Relaxed structures from a DFT study of the recoil ejection of Al from the surface of initially bare NiAl(110), then modified (added Cl: 4.3 per nm²); 4 Al-Al and 1 Al-Cl bonds to the surface and lies 1.92 Å below the highest atom

They can include metastable forms, forms that only their symmetry keeps from distorting, and reference structures, such as a clean host or a free molecule. Many lattices were held, and may come from another functional. Learned potentials proposed many of the starting structures, and made any amorphous part.

A slab (32 Al, 4 Cl and 32 Ni atoms), relaxed in r2SCAN with the first 32 atoms held:
68
Lattice="11.4299 0 0 -5.7149 8.0822 0 0 0 22" pbc="T T F"
Al 1.429 0 2
Al 4.286 0 2
Al 7.144 0 2
Al 10.001 0 2
Ni 0 2.021 2
Ni 2.857 2.021 2
Ni 5.715 2.021 2
Ni 8.572 2.021 2
Al -1.429 4.041 2
Al 1.429 4.041 2
Al 4.286 4.041 2
Al 7.144 4.041 2
Ni -2.857 6.062 2
Ni 0 6.062 2
Ni 2.857 6.062 2
Ni 5.715 6.062 2
Ni 0 0 4.021
Ni 2.857 0 4.021
Ni 5.715 0 4.021
Ni 8.572 0 4.021
Al -1.429 2.021 4.021
Al 1.429 2.021 4.021
Al 4.286 2.021 4.021
Al 7.144 2.021 4.021
Ni -2.857 4.041 4.021
Ni 0 4.041 4.021
Ni 2.858 4.041 4.021
Ni 5.715 4.041 4.021
Al -4.286 6.062 4.021
Al -1.429 6.062 4.021
Al 1.429 6.062 4.021
Al 4.286 6.062 4.021
Al 1.438 0.018 6.01
Al 4.299 0.027 5.976
Al 7.136 0.039 6.032
Al 10 0.035 6.046
Ni 2.868 2.065 6.049
Ni 5.695 2.059 6.041
Al -1.425 4.053 6.011
Al 1.426 4.074 6.005
Al 7.123 4.07 6.04
Ni -2.828 6.089 5.965
Ni 0.001 6.077 6.035
Ni 0.024 2.041 6.092
Ni 8.548 2.04 6.075
Al 4.287 4.083 6.077
Ni 2.837 6.092 6.124
Ni 5.703 6.096 6.099
Ni 2.946 0.002 7.869
Ni 5.655 0.025 7.914
Ni -0.04 4.045 7.927
Ni -2.836 4.083 7.895
Ni -5.671 8.073 7.939
Ni 2.773 3.989 7.951
Ni 5.749 4.058 8.04
Al -4.195 6.081 8.036
Ni 2.829 8.079 7.974
Al 1.46 1.98 8.125
Al 4.293 2.023 8.123
Al -1.454 2.081 8.11
Al 7.107 2.065 8.137
Al -1.452 6.078 8.126
Al 4.293 6.117 8.144
Al 1.372 6.165 8.131
Cl 1.536 4.665 9.867
Cl 0.598 1.019 10.016
Cl 8.57 1.264 9.96
Cl 5.114 5.186 10.058
